{"formula": "tetragonal YRhCoP₂", "sg": "I-4m2, no. 119", "case": "using the CaRhCoP₂ cell parameters", "xc": "r2SCAN meta-GGA", "mean NN distance [Å]": 2.469, "mean bond length between the Y site and its 16 nearest neighbours [Å]": 3.068}
{"formula": "tetragonal HfTe", "sg": "I4₁md, no. 109", "case": "[110], [001] shear strain component = +6.75%", "xc": "r2SCAN meta-GGA", "mean NN distance [Å]": 2.859, "shortest Te–X distance (X in the first shell) [Å]": 2.859, "longest Te bond length in the first coordination shell [Å]": 2.929}
{"formula": "ZrVC", "sg": "P21/m", "case": "on the lattice of NbVC", "xc": "r2SCAN meta-GGA", "mean NN distance [Å]": 2.074, "mean bond length between the Zr site and its 3 nearest neighbours [Å]": 2.226}
{"formula": "hexagonal BaPt₃Si₂", "sg": "P6/mmm, no. 191", "case": "using the BaPt₃Ge₂ cell parameters", "xc": "r2SCAN meta-GGA", "mean NN distance [Å]": 2.716, "mean bond length between the Si site and its 6 nearest neighbours [Å]": 2.563}
{"formula": "trigonal AuAgCl₆", "sg": "P312, no. 149", "case": "[0001], [1-100] shear strain component = +2.25%", "xc": "r2SCAN meta-GGA", "mean NN distance [Å]": 2.405, "shortest Cl–X distance (X in the first shell) [Å]": 2.377, "longest Cl bond length in the first coordination shell [Å]": 2.661}
{"formula": "SrLaAgAl", "sg": "F-43m", "case": "on the lattice of SrLaAgSn", "xc": "r2SCAN meta-GGA", "mean NN distance [Å]": 3.403, "mean bond length between the Al site and its 8 nearest neighbours [Å]": 3.403}
{"formula": "TaPd2P2", "sg": "P-3m1", "case": "on the lattice of ZrPd2P2", "xc": "r2SCAN meta-GGA", "mean NN distance [Å]": 2.424, "mean bond length between the Ta site and its 6 nearest neighbours [Å]": 2.675}
{"formula": "orthorhombic KRb₃Cl₄F₄", "sg": "Amm2, no. 38", "case": "[001], [100] shear strain component = +5.4%", "xc": "HSE06 hybrid DFT", "mean NN distance [Å]": 2.420, "shortest Cl–X distance (X in the first shell) [Å]": 2.036, "longest Cl bond length in the first coordination shell [Å]": 2.508}